Calculated properties

At the r²SCAN+rVV10 level, LiAlS2 (P-4m2) (face: (0 0 1)) shows a share of the equilibrium shape on {001} of 14 %. According to DFT (r2SCAN), LiBaAgSnS4 (I-4) (face: (0 0 1)) has a share of the equilibrium shape on {001} of 16 %. According to DFT (r2SCAN), PrCoSi (P4/nmm) (face: (0 0 1)) has a share of the equilibrium shape on {001} of 57 %. At the DFT (r2SCAN) level, rutile-type osmium dioxide (face: (0 0 1)) shows a share of the equilibrium shape on {001} of 0.0 %. According to DFT (r2SCAN), ErSc4SbAs4 (I4/m) (face: (0 0 1)) has a share of the equilibrium shape on {001} of 37 %. According to r²SCAN+rVV10, In2BiP (I-42d) has a share of the equilibrium shape on {001} of 2 %. According to DFT (r2SCAN), Th4Te5 (I4/m) (face: (0 0 1)) has a share of the equilibrium shape on {001} of 25 %. According to r²SCAN+rVV10, CaMgBi (I4/mmm) has a share of the equilibrium shape on {001} of 32 %.